We ran DFT-PBEsol on Nb2CN (R-3m, #166) (uniaxially strained by +1.6% along [0001], zero transverse strain) and found that its near-Fermi-level density of states (DOS, window half-width ≈ 0.2 eV) is 0.318 states/eV per atom, its Fermi-surface average of vF is 7.133 10⁵ m/s, its total energy per atom referenced to zero strain is 4.317 meV/atom and its tension-positive uniaxial stress is 7.891 GPa.
When SnGe (F222, #22) (biaxially strained by -2.4% in the (100) plane) is calculated with DFT-PBEsol, the near-Fermi-level density of states (DOS, window half-width ≈ 0.2 eV) is 0.423 states/eV per atom and the half-trace of the in-plane stress tensor (compression negative) is -3.094 GPa.
We ran GFN1-xTB (tight binding) on SnSi3Ge4 (R3m, #160) (biaxially strained by -2.25% in the (0001) plane) and found that its near-Fermi-level density of states (DOS, window half-width ≈ 0.2 eV) is 0.093 states/eV per atom, its total energy per atom referenced to zero strain is 10.98 meV/atom and its half-trace of the in-plane stress tensor (compression negative) is -3.148 GPa.
We ran DFT (LDA) on Ru2Co2CuAl3 (P2/m, #10) (biaxially strained by -1.5% in the (001) plane) and found that its near-Fermi-level density of states (DOS, window half-width ≈ 0.2 eV) is 0.956 states/eV per atom.
When NbBPb2 (R3m, #160) is calculated with DFT-PBE, the near-Fermi-level density of states (DOS, window half-width ≈ 0.2 eV) is 0.514 states/eV per atom and the Fermi-surface average of vF is 4.759 10⁵ m/s.
When RuCoGeSi (Pmn21) is calculated with r2SCAN+rVV10, the near-Fermi-level density of states (DOS, window half-width ≈ 0.2 eV) is 0.503 states/eV per atom, the spin polarisation of the electronic states near the Fermi level is -49.33 % and the maximum spin magnetic moment on a single atom is 0.881 μB.
We ran DFT-PBEsol on Sr2Zr2SSe5 (Amm2, #38) (remark: doubtful) and found that its near-Fermi-level density of states (DOS, window half-width ≈ 0.2 eV) is 0.154 states/eV per atom.
When CdSnAs2 (cadmium tin arsenide) (R-3m, #166) is calculated with DFT-PBE, the near-Fermi-level density of states (DOS, window half-width ≈ 0.2 eV) is 0.579 states/eV per atom, the Fermi-surface average of vF is 7.419 10⁵ m/s and the ΔE (vs. I-42d phase) is 144.2 meV/atom.
When Pb3Si (R3m) (on the lattice of Sn3Si) is calculated with DFT-PBE, the near-Fermi-level density of states (DOS, window half-width ≈ 0.2 eV) is 0.244 states/eV per atom.
We ran DFT (LDA) on LiAgFeTe2 (C2/m) (at 1.5 GPa) (remark: not the ground state) and found that its near-Fermi-level density of states (DOS, window half-width ≈ 0.2 eV) is 1.036 states/eV per atom, its spin polarisation of the electronic states near the Fermi level is -71.37 % and its maximum spin magnetic moment on a single atom is 2.696 μB.
We ran DFT-PBE on Ga3PNSb (Imm2, #44) and found that its near-Fermi-level density of states (DOS, window half-width ≈ 0.2 eV) is 0.216 states/eV per atom.
We ran SCAN on LiAgNi2O4 (P2/m, #10) and found that its near-Fermi-level density of states (DOS, window half-width ≈ 0.2 eV) is 0.292 states/eV per atom, its spin polarisation of the electronic states near the Fermi level is 99.97 % and its maximum spin magnetic moment on a single atom is 1.429 μB.
When W (tungsten) (Im-3m, #229) is calculated with DFT-r2SCAN, the near-Fermi-level density of states (DOS, window half-width ≈ 0.2 eV) is 0.392 states/eV per atom and the Fermi-surface average of vF is 8.542 10⁵ m/s.
When YCo2Si2 (I4/mmm) is calculated with DFT-PBEsol, the near-Fermi-level density of states (DOS, window half-width ≈ 0.2 eV) is 0.560 states/eV per atom.
We ran PW91 on PtNiSi2 (Pmc21) (+3% biaxial strain in the (100) plane) and found that its near-Fermi-level density of states (DOS, window half-width ≈ 0.2 eV) is 0.296 states/eV per atom.
We ran DFT (LDA) on Nb4CN3 (Pm, #6) and found that its near-Fermi-level density of states (DOS, window half-width ≈ 0.2 eV) is 0.455 states/eV per atom.